First-principles data

In7GaS8 (indium gallium sulfide) in Pm, no. 6; HSE06; computed maximum gap around the Fermi energy 2.396 eV; computed E_gap (HOMO-LUMO) 2.396 eV
TmVO4 (thulium vanadate) in I41/amd, no. 141, (110) facet, 5.0 Å film; GAM; max. atomic spin moment ms 1.587 μ_B
intermetallic Sc5CoGa4 in P4/mmm, no. 123; HSE06; electronic DOS in a window of about ±0.2 eV centered on the Fermi energy 0.283 states/eV per atom; spin polarization near EF 25.43 %; max. atomic spin moment ms 1.727 μ_B
Ag3Br2Cl2 (100) in P-1, no. 2, 7.8 Å film; HSE06; electron affinity χ 6.62 eV
UFeAs2 (uranium iron arsenide) in P4/nmm, no. 129; TM; electronic DOS in a window of about ±0.2 eV centered on the Fermi energy 0.928 states/eV per atom; spin polarization near EF 35.47 %; max. atomic spin moment ms 1.197 μ_B
TiMo3Se6Te2 in Imm2, no. 44, arsenic dopant on a selenium site (next to 3 Mo), 1 in 12; rVV10; electronic DOS in a window of about ±0.4 eV centered on the Fermi energy 0.634 states/eV per atom
BaSrCl4 (barium strontium chloride) in R-3m, no. 166, iodine dopant on a chlorine site (10-fold site), 1 in 16; PBEsol; computed maximum gap around the Fermi energy 4.799 eV; computed E_gap (HOMO-LUMO) 4.799 eV
Ca3Pd2Ga3Ge in P31m, neutral Ga vacancy, 27-atom cell, from the pure elements; r²SCAN; energy of formation 1.02 eV
intermetallic ZrCu2Sn (10-10) in P63/mmc, no. 194, 3.7 Å film; HSE12s; electronic DOS in a window of about ±0.2 eV centered on the Fermi energy 0.247 states/eV per atom
Sc4BiAsSe2 in P2/m, no. 10; PBEsol; electronic DOS in a window of about ±0.4 eV centered on the Fermi energy 0.439 states/eV per atom
Mo2SSeTe2, neutral Mo vacancy (next to 1 S, 2 Se and 3 Te) in a sheet, 36-atom cell; r²SCAN; total spin magnetic moment of the cell 2 μ_B; max. atomic spin moment ms 0.401 μ_B
Ba2MgAu4Si3 in P-4m2, Al substituting for Si (4-fold site), 1 in 12; SevenNet-l3i5 (machine-learned potential); substitution energy E_sub -0.36 eV
Co3Si in P63/mmc, V substituting for Co, 1 in 18; r²SCAN+rVV10; substitution energy E_sub -0.78 eV
SrSeO3 in Pnma, S substituting for Se, 1 in 8; PBEsol; substitution energy E_sub -1.50 eV
HfTi7N4 (hafnium titanium nitride) in Imm2, no. 44, neutral nitrogen vacancy (site 3 of 3), 36-atom cell; HSE06; electronic DOS in a window of about ±0.4 eV centered on the Fermi energy 0.382 states/eV per atom
Hf2WTiC4 (hafnium tungsten titanium carbide) in R3m, no. 160, neutral antisite titanium on the tungsten sublattice, 32-atom cell, from the pure elements; PBEsol; energy of formation -2.07 eV
Hf2SnS6 (hafnium tin sulfide) in P-31m, no. 162, two-dimensional structure, 2 layers; rVV10; electron affinity χ 6.07 eV
intermetallic AgCu4Al2 in I4/mmm, no. 139; r²SCAN+D3(BJ)-ATM (remark: doubtful: it includes the strain energy of another functional's geometry); E_f -0.14 eV atom⁻¹
intermetallic Ta10Nb (001) in C2/m, no. 12, 14.2 Å film; SG4; electronic DOS in a window of about ±0.2 eV centered on the Fermi energy 1.188 states/eV per atom
CsZnInCl6 (cesium zinc indium chloride) in P312, no. 149, (11-20) facet, 6.5 Å film; r²SCAN; ionization potential (IP) 7.74 eV
intermetallic CuAl5 in P4/mmm, no. 123, zinc dopant on an aluminum site (site 1 of 3), 1 in 20; HSE06; electronic DOS in a window of about ±0.4 eV centered on the Fermi energy 0.288 states/eV per atom
MgPt3 in Pm-3m, (111) surface, 9.0 Å film; HSE06; electron work function 4.87 eV
CdHgZn6Se8 in Cm; AM05 (remark: doubtful: it includes the strain energy of another functional's geometry); E_f -0.51 eV atom⁻¹
Sn4Ge4S3Se5 in Pm, no. 6, tellurium dopant on a sulfur site (site 2 of 3), 1 in 6; PBE0; computed maximum gap around the Fermi energy 1.777 eV; computed E_gap (HOMO-LUMO) 1.777 eV